DFT results

ordered Mo0.5W0.5C [P-1, No. 2] by optB86b-vdW (remark: doubtful: it includes the strain energy of another functional's geometry) → energy of mixing from WC and MoC in the Cmcm structure -5.224 meV/atom
ordered Mo0.75W0.25C [Cm, No. 8] by RPA@r²SCAN (remark: doubtful: it includes the strain energy of another functional's geometry) → energy of mixing from WC and MoC in the Cmcm structure 2.766 meV/atom